First-principles data

- underdense amorphous InGaZnO4 of density 4.75 g/cm³, O atom (neighbours Ga at 1.84 Å (which has 4 O), Zn at 2.02 Å (4 O), In at 2.09 Å (6 O)), defect-free, quenched sample 3, 1 eV broadening, energy scale calibrated to ZnO's measured peak: r2SCAN with half a core hole (remark: not checked against measurements; a learned potential made the glass) O K-edge XAS peak cross-section (1st of 3 peaks) 1.17 Mb, peak absorption cross section at the oxygen K edge (2nd peak out of 3) 0.53 Mb, O K-edge XANES intensity at the top of peak 3 of 3 (as a cross section) 0.49 Mb